DFT results

compound  symmetry  case  theory  remark  result  expt.
Ca2NiAuIn4  Amm2, #38  -  PBEsol  -  average DOS within approximately ±0.4 eV of the Fermi level 0.411 states/eV per atom; isotropic shear modulus μ (Hill approximation) 32.72 GPa; polycrystalline Young's modulus (Hill) 84.17 GPa; largest normal-mode wavenumber at the simulation cell's Brillouin-zone center 191.8 1/cm; energy relative to the composition-weighted average of CaNiIn2 and CaAuIn2 in their Cmcm forms 7.446 meV per atom; VRH Poisson's ratio 0.286  -
MgHgS2  R-3m  -0.5% biaxial strain in the (0001) plane  PBEsol  -  energy difference ΔE with respect to the unstrained lattice 0.262 meV per atom; ⟨σ∥⟩ (tension positive) -0.355 GPa  -
B8 barium oxide  -  -  r²SCAN  doubtful: two programs disagree under PBEsol  lattice thermal conductivity κL along c at room temperature 5.265 W/(m K)  BaO (Fm-3m): thermal conductivity = 3 W/(m K) (ceramic, 298 K)
ZnAsSe2S  P-1  -  MACE-MPA-0+D3(BJ) (machine-learned potential)  -  enthalpy of formation -0.22 eV/atom  -
Zr2N2Te  P63/mmc  -2% biaxial strain in the (0001) plane  LDA  -  average DOS within approximately ±0.2 eV of the Fermi level 0.124 states/eV per atom  -
Ta2CuRuNi2Ga2  C222, #21  -  PBEsol  -  lowest optical phonon frequency at Γ (imaginary shown as negative) 51.76 1/cm  -
BaMg2AgGe  I4mm, #107  -  PBEsol  -  atomic volume 24.8 A^3/atom  -
NbCuSn  P63/mmc, #194  -  r²SCAN  -  enthalpy of formation 0.01 eV/atom  -